First-principles data

r²SCAN gives MgNiSnO4 (P4_122) an enthalpy of formation of -2.0 eV/atom.
the relaxation of a second structure type (r2SCAN) predicts that LiScGe (P4/nmm) has a calculated Kohn–Sham gap change on transformation to the half-Heusler phase of 0.96 eV and a [V(half-Heusler) − V(initial)]/V(initial) of 15.4 %.
r2SCAN+DMFT at 600 K with a fixed double counting, paramagnetic gives MnFe4Al3 (P4/mmm) a DMFT spectral gap in the paramagnetic state of 0.0 eV, a largest unscreened (instantaneous) local moment along one axis within DMFT of 2.92 μ_B and a DMFT local moment m_loc on long timescales of 2.20 μ_B.
r2SCAN+rVV10 predicts that V3O7(OH) (P21/m) has a calculated energy gap of 2.2 eV.
r²SCAN gives tetragonal KN3 (I4/mcm) a change in the energy gap on 1% in-plane stretching of 24 meV.
r²SCAN predicts that a (331)-oriented cubic K2SiH6 surface (Fm-3m) has a surface energy per unit area of 0.2 J/m2.
GW (G0W0@HSE06) gives Cs2AgAlF6 (Fm-3m) a calculated energy gap of 8.1 eV.
revTPSS gives Zr2FeCo3 (R-3m) a net magnetization of 0.5 Bohr magnetons per atom.
r2SCAN+rVV10 predicts that a (10-12)-oriented SrAuP surface (P6_3/mmc) has a surface energy per unit area of 0.9 J/m2.
r²SCAN predicts that VAu2 (Immm) has a modulus of rigidity of 43 GPa and a Young modulus of 117 GPa.
r²SCAN predicts that Sr2CuNiN2 (Pmmm) has a modulus of rigidity of 47 GPa and a Young modulus of 122 GPa.
r2SCAN+rVV10 gives ZnPtTeO6 (P-31c) a volumetric mass density of 8.01 g/cm3, a formation energy with respect to competing phases of 12 meV/atom and an E_coh of 4.15 eV/atom.